Computed values

r2SCAN+rVV10 predicts that Cs2AuVS4 [Fddd] has a valence-band separation Ev1 − Ev2 of 0.11 eV.
DFT (r2SCAN) gives K3TcO2(CN)4 [P-1] a valence-band separation Ev1 − Ev2 of 0.81 eV.
r2SCAN+rVV10 predicts that C12H8Cl2N2O5 [P-1] has a valence-band separation Ev1 − Ev2 of 0.39 eV.
r2SCAN+rVV10 gives CsRbSnTe3 [P-1] a valence-band separation Ev1 − Ev2 of 0.03 eV.
r2SCAN+rVV10 predicts that YHIBr [R3m] has a valence-band separation Ev1 − Ev2 of 0.05 eV.
r2SCAN+rVV10 gives C30H26N12S2 [P-1] a valence-band separation Ev1 − Ev2 of 0.03 eV.
r2SCAN+rVV10 gives RbSrHoBr6 [P-31c] a valence-band separation Ev1 − Ev2 of 0.00 eV.
DFT (r2SCAN) gives ordered Cd0.5Zn0.5S [Cm] a valence-band separation Ev1 − Ev2 of 0.01 eV.
r2SCAN+rVV10 predicts that Rb5AuCl4 [I4/mmm] has a valence-band separation Ev1 − Ev2 of 1.08 eV.
DFT (r2SCAN) predicts that Ti2FePtSb2 [I-42d] has a valence-band separation Ev1 − Ev2 of 0.00 eV.
r2SCAN+rVV10 predicts that SbSCl9 [C2/m] has a valence-band separation Ev1 − Ev2 of 0.00 eV.
DFT (r2SCAN) predicts that Bi2MgSnO6 [P21/c] has a valence-band separation Ev1 − Ev2 of 0.00 eV.